| Crystal | Symmetry | Functional | Mean Bader basin volume (Ca) [Å³] | Mean Bader basin volume (Pd) [Å³] | Mean Bader basin volume (B) [Å³] |
|---|---|---|---|---|---|
| calcium palladium boride (CaPd5B2) | Immm | r2SCAN meta-GGA | 12.6 | 17.2 | 8.2 |